Computed values

scalar-relativistic LDA gives the N–Si pair (neutral atoms, isolated) (for the lowest-energy unrestricted determinant found) (remark: unlike r2SCAN's) a net number of unpaired spins (0.1 Å apart) of 1.
scalar-relativistic r2SCAN predicts that the Al–Ba pair (neutral atoms, isolated) (for the lowest-energy unrestricted determinant found) has a net number of unpaired spins (1.2 Å apart) of 3, a net number of unpaired spins (1.3 Å apart) of 1, a net number of unpaired spins (1.4 Å apart) of 1, a net number of unpaired spins (1.5 Å apart) of 1, a net number of unpaired spins (1.6 Å apart) of 1 and a net number of unpaired spins (1.8 Å apart) of 1.
scalar-relativistic r2SCAN gives the P–Sr pair (neutral atoms, isolated) (for the lowest-energy unrestricted determinant found) a net number of unpaired spins (0.2 Å apart) of 1, a net number of unpaired spins (0.25 Å apart) of 1, a net number of unpaired spins (0.3 Å apart) of 1, a net number of unpaired spins (0.35 Å apart) of 1, a net number of unpaired spins (0.4 Å apart) of 1 and a net number of unpaired spins (0.45 Å apart) of 1.
scalar-relativistic r2SCAN gives an isolated pair of neutral Sr and La atoms (lowest electronic state found, spin-unrestricted) (remark: spin-contaminated, so the true ground state's may differ) a net number of unpaired spins (2.4 Å apart) of 3, a net number of unpaired spins (2.6 Å apart) of 3, a net number of unpaired spins (2.8 Å apart) of 3 and a net number of unpaired spins (3 Å apart) of 3.
scalar-relativistic LDA predicts that an isolated pair of neutral Fe and Cu atoms (lowest electronic state found, spin-unrestricted) (remark: unlike r2SCAN's) has a net number of unpaired spins (1.6 Å apart) of 3, a net number of unpaired spins (1.8 Å apart) of 3 and a net number of unpaired spins (2 Å apart) of 3.
scalar-relativistic CCSD(T) predicts that the Ge–Sr pair (neutral atoms, isolated) (for the lowest-energy unrestricted determinant found) (remark: unlike r2SCAN's) has a net number of unpaired spins (0.7 Å apart) of 0.00.
scalar-relativistic ωB97M-V gives the Fe–Ta pair (neutral atoms, isolated) (for the lowest-energy unrestricted determinant found) (remark: unlike r2SCAN's) a net number of unpaired spins (0.4 Å apart) of 3 and a net number of unpaired spins (0.7 Å apart) of 1.
scalar-relativistic CCSD(T) gives the Zr–Bi pair (neutral atoms, isolated) (for the lowest-energy unrestricted determinant found) (remark: less sure, as one determinant describes the pair poorly; unlike r2SCAN's) a net number of unpaired spins (1.8 Å apart) of 1.
scalar-relativistic r2SCAN gives the As–Sn pair (neutral atoms, isolated) (for the lowest-energy unrestricted determinant found) (remark: spin-contaminated, so the true ground state's may differ) a net number of unpaired spins (0.4 Å apart) of 1.
scalar-relativistic r2SCAN predicts that the Rh–Re pair (neutral atoms, isolated) (for the lowest-energy unrestricted determinant found) has a net number of unpaired spins (1 Å apart) of 4, a net number of unpaired spins (1.1 Å apart) of 4, a net number of unpaired spins (1.2 Å apart) of 2, a net number of unpaired spins (1.3 Å apart) of 2, a net number of unpaired spins (1.4 Å apart) of 2 and a net number of unpaired spins (1.5 Å apart) of 2.
scalar-relativistic r2SCAN predicts that the As–Lu pair (neutral atoms, isolated) (for the lowest-energy unrestricted determinant found) (remark: spin-contaminated, so the true ground state's may differ) has a net number of unpaired spins (1.5 Å apart) of 0.00 and a net number of unpaired spins (1.6 Å apart) of 0.00.
scalar-relativistic LDA gives the Ga–Ta pair (neutral atoms, isolated) (for the lowest-energy unrestricted determinant found) (remark: unlike r2SCAN's) a net number of unpaired spins (0.35 Å apart) of 0.00, a net number of unpaired spins (1.6 Å apart) of 0.00, a net number of unpaired spins (1.8 Å apart) of 0.00, a net number of unpaired spins (2 Å apart) of 0.00 and a net number of unpaired spins (2.2 Å apart) of 4.